Simulation summary

1. Pb3Bi2Se6 (space group R-3m): r2SCAN+rVV10 shifted to the HSE06 gap refractive index at 589 nm (across c) 6.21, refractive index at 589 nm (along c) 5.42
2. K₂Ac₂IrO₇ (space group R-3c, No. 167): r2SCAN shifted to the HSE06 gap refractive index at 589 nm (across c) 2.88, refractive index at 589 nm (along c) 2.44